Simulation summary

Sr2HfTiO6 [I4/m] / PET-OMat-S (machine-learned potential) / average volume per atom 13.1 Å3/atom